Calculated properties

When ZrSeS (space group P3m1) is calculated with G0W0 with the Wannier-Mott model (from r2SCAN), the energy of the lowest direct exciton by G0W0 and the Bethe-Salpeter equation is 2.21 eV.